Calculated properties

- orthorhombic Ta3HfSi2 in Fmm2: DFT-r2SCAN (remark: −0.91 eV on another face) ΔE_H* (r2SCAN) -1.28 eV
- (101)-oriented orthorhombic Rh3NdSi2 surface in Imma: DFT-r2SCAN ΔE_H* (r2SCAN) -0.77 eV, ΔE_S* (r2SCAN) -2.027 eV, E_ads(H) − E_ads(S) (r2SCAN) 1.26 eV
- (10-10)-oriented NiAs-type LaI surface: DFT-r2SCAN ΔE_H* (r2SCAN) -0.73 eV, ΔE_S* (r2SCAN) -2.85 eV, E_ads(H) − E_ads(S) (r2SCAN) 2.12 eV
- (001)-oriented tetragonal Sn3Nb4 surface in I4/mmm: DFT-r2SCAN ΔE_H* (r2SCAN) -0.27 eV
- (110)-oriented Heusler SnAg2Li surface: DFT-r2SCAN ΔE_H* (r2SCAN) -0.06 eV, ΔE_Cl* (r2SCAN) -1.61 eV, E_ads(H) − E_ads(Cl) (r2SCAN) 1.55 eV
- Zr2Ni3 in Cmcm, (010) surface, slab: large: DFT-r2SCAN ΔE_H* (r2SCAN) -0.87 eV
- monoclinic PtTa5 in C2/m: DFT-r2SCAN (remark: −1.20 eV and −1.06 eV on other faces) ΔE_H* (r2SCAN) -0.973 eV
- (001)-oriented tetragonal Ti3ZrAs2 surface in I4mm: DFT-r2SCAN ΔE_H* (r2SCAN) -0.846 eV
- (001)-oriented tetragonal CuLiP surface in P4/nmm, slab: large: DFT-r2SCAN ΔE_H* (r2SCAN) -0.26 eV, ΔE_S* (r2SCAN) -1.01 eV, E_ads(H) − E_ads(S) (r2SCAN) 0.76 eV
- (101)-oriented orthorhombic AlPtAc surface in Pnma, slab: large: DFT-r2SCAN ΔE_H* (r2SCAN) -0.642 eV, energy of adsorption of CO (r²SCAN meta-GGA) -1.55 eV, E_ads(H) − E_ads(CO) (r²SCAN) 0.90 eV
- (101)-oriented L10 PtCo surface in P4/mmm: DFT-r2SCAN ΔE_H* (r2SCAN) -0.54 eV
- (210)-oriented beta-MnB surface: DFT-r2SCAN ΔE_H* (r2SCAN) -0.55 eV, ΔE_S* (r2SCAN) -1.88 eV, E_ads(H) − E_ads(S) (r2SCAN) 1.33 eV